Computed values

[HISS] near-interfacial N_i defect in a SiO₂/Si₃N₄ stack, 3.1 Å into the amorphous Si3N4 from interface 1, bonded to 1 N + 2 Si at charge +1, bonded to 3 Si at charge -3 (remark: one site in one model; shallow levels aren't counted): stable charge with the Fermi level at the VBM of amorphous Si3N4 = 1 e, stable charge with the Fermi level at the CBM of amorphous Si3N4 = -3 e